Simulation summary

When Ca₃LaFe₄C₄ (#107) (-0.5% (100) biaxial strain) is calculated with SevenNet-0 (machine-learned potential), the V/N is 16.5 Å³/atom.

We ran GGA-PBEsol on RbAgZnS₂ (#15) and found that its V/N is 23.1 Å³/atom.

When CaPtWO₆ (#149) is calculated with r²SCAN, the V/N is 13.0 Å³/atom.

When TiNb₅In₂ (#139) is calculated with r2SCAN+SOC, the D(E) averaged from about 0.2 eV below to about 0.2 eV above E_F is 0.644 states/eV per atom.